crystal, symmetry, system, theory, remark, result
BeCd3S4, P-43m, -, r2SCAN+D4, -, mean atomic volume 22 A^3/atom
MgGe3S2Se2, R-3m, -, MACE-MPA-0 (machine-learned potential), -, lowest zone-center optical phonon frequency (negative if imaginary) 23.14 1/cm
ZrVAl2, P4/mmm, -, DFT (LDA), doubtful, avg. Fermi velocity vF 3.629 10⁵ m/s
MgHfPtZn, F-43m, at 15 GPa, SevenNet-l3i5 (machine-learned potential), without LO-TO splitting, highest-frequency Γ mode without LO–TO splitting 326 1/cm
Cd2Cu2SiGe, P-6m2, -, DFT-PBEsol, -, ΔHf 0.2 eV per atom
CuAu-ordered InGaP2, P-4m2, -0.5% uniaxial strain along [001], DFT-PBEsol, -, energy relative to the unstrained structure 0.135 meV atom⁻¹; tension-positive uniaxial stress -0.367 GPa
Si3Ge2Sn, I-4m2, -, DFT-HSE06, -, ΔHf 0.1 eV per atom
InAl2P2As, P3m1, "biaxially strained by +4.5% in the (10-10) plane, cell otherwise fixed", B1WC, -, calculated Eg (direct) 1.186 eV
Ru4Al3Si, Pmmm, -, DFT-r2SCAN, -, calculated bandgap energy 0.0 eV
Ge4SeTe3, Cmmm, -, DFT-r2SCAN, -, calculated density 6.128 g cm⁻³; mean NN distance 2.912 Å; unit-cell parameter a 8.320 Å; b-axis lattice constant 11.77 Å; lattice parameter c 4.164 Å; Ge-site bond length averaged over the 6 nearest neighbours 2.943 Å
SrBeSbH, P3m1, -, DFT (LDA), -, harmonic mean of the directional hole effective masses 1.390 m₀
Ca2CdZn3Te6, P3m1, -, DD-r2SCANH, -, calculated Eg (direct) 2.438 eV